{"formula": "Rb2EuI4", "sg": "Pbam, No. 55", "xc": "r2SCAN+rVV10", "μ_0M [T]": 0.25}
{"formula": "La2Ga3Si", "sg": "P-6m2", "xc": "r2SCAN", "real part of the dielectric function at 633 nm": 4.0, "dielectric loss factor ε″ at 633 nm wavelength": 19}
{"formula": "YPdAg2", "sg": "I4/mmm", "xc": "r2SCAN", "CIELAB lightness": 76, "a*": 0.00, "b*": 5, "C* value in CIELAB color space": 5}
{"formula": "Sr2CuRuO6", "sg": "I4/m", "xc": "r2SCAN+U", "interband imaginary permittivity ε″ at 0.5 eV": 3.4, "interband imaginary permittivity ε″ at 0.75 eV": 1.4, "interband imaginary permittivity ε″ at 1 eV": 0.97, "interband imaginary permittivity ε″ at 1.25 eV": 3.1, "interband imaginary permittivity ε″ at 1.5 eV": 5.0, "interband imaginary permittivity ε″ at 2 eV": 5.8}
{"formula": "HfMnFe4", "sg": "F-43m", "xc": "r2SCAN", "nearest-neighbour spacing d(Fe–Fe) [Å]": 2.41, "distance between the nearest hafnium and iron atoms [Å]": 2.84, "distance between the nearest manganese and iron atoms [Å]": 2.84}
{"formula": "NbCoIrAl", "sg": "F-43m, No. 216", "xc": "r2SCAN", "computed band-gap energy [eV]": 0.0}
{"formula": "PdAuSi", "sg": "F-43m, No. 216", "xc": "r2SCAN", "electronic density of states at the Fermi level N(E_F) [per eV per atom]": 0.42}
{"formula": "Pd8Cu3Au8", "sg": "P-1, No. 2", "xc": "r2SCAN", "average volume of palladium atoms by Bader partitioning [Å^3]": 15.3, "average volume of copper atoms by Bader partitioning [Å^3]": 11.5, "average volume of gold atoms by Bader partitioning [Å^3]": 17.3}
{"formula": "Zr3Cu2In3", "sg": "P-62m", "xc": "r2SCAN", "average QTAIM charge of Zr [e]": 1.28, "average QTAIM charge of Cu [e]": -1.08, "average QTAIM charge of In [e]": -0.56}
{"formula": "Sc4Hf2Zr", "sg": "Immm, No. 71", "xc": "r2SCAN", "DOS at E_F with SOC [per eV per atom]": 0.83, "cohesion energy calculated with SO coupling [eV per atom]": 4.76}
{"formula": "Ba3Au", "sg": "Pnma, No. 62", "xc": "r2SCAN", "computed band-gap energy [eV]": 0.0}
{"formula": "K2TlPbCl6", "sg": "P2_1/c, No. 14", "xc": "r2SCAN+rVV10", "average volume of potassium atoms by Bader partitioning [Å^3]": 21.8, "average volume of thallium atoms by Bader partitioning [Å^3]": 23.5, "average volume of lead atoms by Bader partitioning [Å^3]": 23.1, "average volume of chlorine atoms by Bader partitioning [Å^3]": 34.9}